DFT results

an isolated pair of neutral Co and Ba atoms, lowest electronic state found, head-on collision, by centre-of-mass energy by scalar-relativistic Hartree-Fock (remark: not checked against measurements) => distance of closest approach (at 10 eV) 1.740 Å, distance of closest approach (at 30 eV) 1.382 Å, distance of closest approach (at 100 eV) 1.092 Å, distance of closest approach (at 300 eV) 0.866 Å, distance of closest approach (at 1000 eV) 0.631 Å, distance of closest approach (at 3000 eV) 0.4527 Å
single gas-phase pair of neutral Cl and Ar atoms, lowest-energy state found, zero impact parameter, as a function of c.m. collision energy by scalar-relativistic CCSD(T) (remark: not checked against measurements) => distance of closest approach (at 1000 eV) 0.4474 Å
single gas-phase pair of neutral Ir and Au atoms, lowest-energy state found, zero impact parameter, as a function of c.m. collision energy by scalar-relativistic LDA (remark: not checked against measurements; lacks spin-orbit coupling, which matters here) => distance of closest approach (at 1 eV) 1.902 Å, distance of closest approach (at 3 eV) 1.835 Å, distance of closest approach (at 10 eV) 1.689 Å, distance of closest approach (at 30 eV) 1.499 Å, distance of closest approach (at 100 eV) 1.251 Å
single gas-phase pair of neutral Ca and Au atoms, lowest-energy state found, zero impact parameter, as a function of c.m. collision energy by scalar-relativistic Hartree-Fock (remark: not checked against measurements) => distance of closest approach (at 1 eV) 2.112 Å, distance of closest approach (at 3 eV) 1.963 Å, distance of closest approach (at 10 eV) 1.688 Å, distance of closest approach (at 30 eV) 1.407 Å, distance of closest approach (at 100 eV) 1.110 Å, distance of closest approach (at 300 eV) 0.865 Å
single gas-phase pair of neutral Kr and Os atoms, lowest-energy state found, zero impact parameter, as a function of c.m. collision energy by scalar-relativistic LDA (remark: not checked against measurements) => distance of closest approach (at 300 eV) 0.935 Å, distance of closest approach (at 1000 eV) 0.691 Å, distance of closest approach (at 3000 eV) 0.510 Å
single gas-phase pair of neutral Ne and Rb atoms, lowest-energy state found, zero impact parameter, as a function of c.m. collision energy by scalar-relativistic PBE0 (remark: not checked against measurements) => distance of closest approach (at 1 eV) 2.143 Å, distance of closest approach (at 3 eV) 1.858 Å, distance of closest approach (at 10 eV) 1.539 Å, distance of closest approach (at 30 eV) 1.225 Å, distance of closest approach (at 100 eV) 0.905 Å, distance of closest approach (at 300 eV) 0.681 Å
single gas-phase pair of neutral As and Kr atoms, lowest-energy state found, zero impact parameter, as a function of c.m. collision energy by scalar-relativistic MP2 (remark: not checked against measurements) => distance of closest approach (at 1 eV) 2.631 Å, distance of closest approach (at 3 eV) 2.146 Å, distance of closest approach (at 10 eV) 1.714 Å, distance of closest approach (at 30 eV) 1.414 Å, distance of closest approach (at 100 eV) 1.100 Å, distance of closest approach (at 300 eV) 0.836 Å
an isolated pair of neutral Y and Pt atoms, lowest electronic state found, head-on collision, by centre-of-mass energy by scalar-relativistic Hartree-Fock (remark: not checked against measurements) => distance of closest approach (at 300 eV) 0.956 Å, distance of closest approach (at 1000 eV) 0.717 Å, distance of closest approach (at 3000 eV) 0.524 Å
single gas-phase pair of neutral N and Mg atoms, lowest-energy state found, zero impact parameter, as a function of c.m. collision energy by scalar-relativistic CCSD(T) (remark: not checked against measurements; less sure, as one determinant describes the pair poorly) => distance of closest approach (at 10 eV) 1.224 Å
single gas-phase pair of neutral Br and Au atoms, lowest-energy state found, zero impact parameter, as a function of c.m. collision energy by scalar-relativistic LDA (remark: not checked against measurements) => distance of closest approach (at 1000 eV) 0.698 Å, distance of closest approach (at 3000 eV) 0.512 Å
an isolated pair of neutral Cl and K atoms, lowest electronic state found, head-on collision, by centre-of-mass energy by scalar-relativistic ωB97M-V (remark: not checked against measurements) => distance of closest approach (at 1000 eV) 0.4534 Å, distance of closest approach (at 3000 eV) 0.2927 Å
single gas-phase pair of neutral P and Hf atoms, lowest-energy state found, zero impact parameter, as a function of c.m. collision energy by scalar-relativistic PBE0 (remark: not checked against measurements; lacks spin-orbit coupling, which matters here) => distance of closest approach (at 1 eV) 1.728 Å, distance of closest approach (at 3 eV) 1.668 Å, distance of closest approach (at 10 eV) 1.523 Å, distance of closest approach (at 30 eV) 1.309 Å, distance of closest approach (at 100 eV) 1.040 Å, distance of closest approach (at 300 eV) 0.801 Å
single gas-phase pair of neutral Ne and Au atoms, lowest-energy state found, zero impact parameter, as a function of c.m. collision energy by scalar-relativistic MP2 (remark: not checked against measurements) => distance of closest approach (at 1 eV) 2.093 Å, distance of closest approach (at 3 eV) 1.783 Å, distance of closest approach (at 10 eV) 1.491 Å, distance of closest approach (at 30 eV) 1.249 Å, distance of closest approach (at 100 eV) 0.984 Å, distance of closest approach (at 300 eV) 0.750 Å
single gas-phase pair of neutral Zr and Tl atoms, lowest-energy state found, zero impact parameter, as a function of c.m. collision energy by scalar-relativistic Hartree-Fock (remark: not checked against measurements) => distance of closest approach (at 300 eV) 0.987 Å, distance of closest approach (at 1000 eV) 0.738 Å, distance of closest approach (at 3000 eV) 0.536 Å
an isolated pair of neutral He and Pb atoms, lowest electronic state found, head-on collision, by centre-of-mass energy by scalar-relativistic LDA (remark: not checked against measurements) => distance of closest approach (at 300 eV) 0.4941 Å, distance of closest approach (at 1000 eV) 0.3129 Å, distance of closest approach (at 3000 eV) 0.1894 Å
single gas-phase pair of neutral Cs and Bi atoms, lowest-energy state found, zero impact parameter, as a function of c.m. collision energy by scalar-relativistic Hartree-Fock (remark: not checked against measurements) => distance of closest approach (at 300 eV) 1.078 Å, distance of closest approach (at 1000 eV) 0.803 Å, distance of closest approach (at 3000 eV) 0.585 Å
single gas-phase pair of neutral F and Co atoms, lowest-energy state found, zero impact parameter, as a function of c.m. collision energy by scalar-relativistic Hartree-Fock (remark: not checked against measurements) => distance of closest approach (at 1000 eV) 0.3937 Å, distance of closest approach (at 3000 eV) 0.2487 Å
single gas-phase pair of neutral Ti and Xe atoms, lowest-energy state found, zero impact parameter, as a function of c.m. collision energy by scalar-relativistic PBE0 (remark: not checked against measurements) => distance of closest approach (at 1 eV) 2.418 Å, distance of closest approach (at 3 eV) 2.137 Å, distance of closest approach (at 10 eV) 1.808 Å, distance of closest approach (at 30 eV) 1.498 Å, distance of closest approach (at 100 eV) 1.159 Å, distance of closest approach (at 300 eV) 0.878 Å
an isolated pair of neutral V and In atoms, lowest electronic state found, head-on collision, by centre-of-mass energy by scalar-relativistic CCSD(T) (remark: not checked against measurements) => distance of closest approach (at 1 eV) 2.089 Å, distance of closest approach (at 3 eV) 1.930 Å, distance of closest approach (at 30 eV) 1.404 Å, distance of closest approach (at 100 eV) 1.102 Å, distance of closest approach (at 300 eV) 0.837 Å, distance of closest approach (at 1000 eV) 0.606 Å
single gas-phase pair of neutral Ne and Cu atoms, lowest-energy state found, zero impact parameter, as a function of c.m. collision energy by scalar-relativistic ωB97M-V (remark: not checked against measurements) => distance of closest approach (at 1 eV) 1.819 Å, distance of closest approach (at 3 eV) 1.546 Å, distance of closest approach (at 10 eV) 1.291 Å, distance of closest approach (at 30 eV) 1.073 Å, distance of closest approach (at 100 eV) 0.834 Å, distance of closest approach (at 300 eV) 0.609 Å
single gas-phase pair of neutral Ca and V atoms, lowest-energy state found, zero impact parameter, as a function of c.m. collision energy by scalar-relativistic Hartree-Fock (remark: not checked against measurements) => distance of closest approach (at 3000 eV) 0.3246 Å
an isolated pair of neutral Ar and La atoms, lowest electronic state found, head-on collision, by centre-of-mass energy by scalar-relativistic LDA (remark: not checked against measurements) => distance of closest approach (at 1 eV) 2.332 Å, distance of closest approach (at 3 eV) 2.087 Å, distance of closest approach (at 10 eV) 1.775 Å, distance of closest approach (at 30 eV) 1.473 Å, distance of closest approach (at 100 eV) 1.145 Å, distance of closest approach (at 300 eV) 0.858 Å
single gas-phase pair of neutral Cu and Os atoms, lowest-energy state found, zero impact parameter, as a function of c.m. collision energy by scalar-relativistic Hartree-Fock (remark: not checked against measurements; lacks spin-orbit coupling, which matters here) => distance of closest approach (at 1 eV) 2.150 Å, distance of closest approach (at 3 eV) 1.926 Å, distance of closest approach (at 10 eV) 1.641 Å, distance of closest approach (at 30 eV) 1.374 Å, distance of closest approach (at 100 eV) 1.092 Å
single gas-phase pair of neutral Se and Tl atoms, lowest-energy state found, zero impact parameter, as a function of c.m. collision energy by scalar-relativistic LDA (remark: not checked against measurements; lacks spin-orbit coupling, which matters here) => distance of closest approach (at 1 eV) 1.864 Å, distance of closest approach (at 3 eV) 1.794 Å, distance of closest approach (at 10 eV) 1.643 Å, distance of closest approach (at 30 eV) 1.438 Å, distance of closest approach (at 100 eV) 1.178 Å